Simulation summary

Within r2SCAN, S on a lattice site in diamond-cubic germanium (expt. lattice, Q = 0) (remark: such values missed their lab check; one k-point can split like atoms by about 0.3 eV) is found to have an initial-state chemical shift of the Ge 2p binding energy with respect to the defect-free host, averaged over 3 atoms located 2.4 Å from the center of the defect of 0.63 eV, an initial-state Ge 2p core-level shift ΔEB with respect to the perfect crystal for the atom at 2.7 Å from the defect centre of -0.89 eV, an initial-state chemical shift of the Ge 2p binding energy with respect to the defect-free host, averaged over 3 atoms located 3.7 Å from the center of the defect of 0.00 eV, an initial-state chemical shift of the Ge 2p binding energy with respect to the defect-free host, averaged over 3 atoms located 4.0 Å from the center of the defect of 0.13 eV, an initial-state chemical shift of the Ge 2p binding energy with respect to the defect-free host, averaged over 3 atoms located 4.3 Å from the center of the defect of 0.05 eV and an initial-state chemical shift of the Ge 2p binding energy with respect to the defect-free host, averaged over 3 atoms located 4.4 Å from the center of the defect of -0.30 eV. A Cu interstitial in zinc-blende Si0.5Ge0.5 (#216) (+1 charge state in the ordered alloy) was studied in r2SCAN (remark: such values missed their lab check; one k-point can split like atoms by about 0.3 eV), where its initial-state chemical shift of the Ge 2p binding energy with respect to the defect-free host, averaged over 6 atoms located 2.8 Å from the center of the defect equals 0.42 eV.